Calculated properties

- SnSbAs2 (space group R3m): r2SCAN+rVV10 calculated band gap 0.0 eV
- CuPt7 (space group Fm-3m), biaxial ε∥ = +3%, (001) plane: LDA calculated band gap 0.0 eV
- wurtzite indium phosphide (space group P6_3mc), (10-10) in-plane biaxial strain of -2.4%, no out-of-plane cell relaxation: GFN1-xTB (tight binding) energy relative to the unstrained cell 16.27 meV/atom, mean in-plane stress, positive in tension -4.281 GPa
- InZnSr6 (space group Cmmm): HSEsol calculated band gap 0.0 eV
- C2H6S2 (space group P2_12_12_1), +1.5% [100]/[010] shear strain: HSE06+D3(BJ) (remark: doubtful: the cell isn't fully relaxed) calculated smallest direct gap 5.447 eV, hole mass (harmonic mean over directions) 3.646 m_e, energy relative to the unstrained cell 0.082 meV/atom, shear stress 0.049 GPa
- NdOBiS2 (space group P4/nmm): rev-vdW-DF2+SOC net moment 0.6 μB per atom
- UNa2F8 (space group I4/mmm), biaxial ε∥ = +3.6%, (001) plane: DD-r2SCANH calculated smallest direct gap 8.441 eV
- SnZnCu2S3Se (space group Cc), biaxial ε∥ = +3%, (001) plane: PET-MAD-S 1.6 (machine-learned potential) volume 21 Å³ per atom
- Ba2AgMg4Al3 (space group P-4m2): r²SCAN density of states within about 0.2 eV of the Fermi level 0.527 states/eV per atom
- Zn3Mg2SeSTe3 (space group C222_1): GW (G0W0 from r2SCAN) calculated band gap 3.0 eV
- Pt3Pd2In (space group Fddd), -3% biaxial strain in the (001) plane: r²SCAN longest distance from Pt to its first shell of neighbours 2.945 Å, strain normal to the (001) plane 4.334 %
- PdRbCsC2 (space group P3m1): PBEsol shear modulus (Hill average) 13.41 GPa, Young's modulus (Hill average) 35.56 GPa, elastic constant C11 34.38 GPa, elastic constant C12 18.45 GPa, elastic constant C13 11.25 GPa
- In2PAs (space group Pm), biaxial ε∥ = +0.5%, (100) plane: r²SCAN volume 27 Å³ per atom
- Co3Fe2Mn5 (space group P4/mmm), biaxial ε∥ = +1%, (100) plane: PBEsol lattice constant c 14.14 Å, density 8.503 g/cm³, mean distance to the nearest neighbour 2.421 Å, shortest distance from Fe to its first shell of neighbours 2.411 Å, longest distance from Fe to its first shell of neighbours 2.417 Å, strain normal to the (100) plane -1.157 %
- Hg2MgS3 (space group Cm), Cm atomic arrangement: SevenNet-l3i5 (machine-learned potential) shear modulus (Hill average) 14.80 GPa, Young's modulus (Hill average) 40.19 GPa, highest zone-centre vibration of the computed cell 307.8 cm⁻¹, energy relative to the Cc order 2.336 meV/atom, Poisson's ratio (Hill average) 0.358, longitudinal speed of sound in a polycrystal 3.454 km/s
- HgLi2GeS3Se (space group P1), ordering with P1 symmetry, 50% of pairs unlike: SevenNet-0 (machine-learned potential) bulk modulus 29 GPa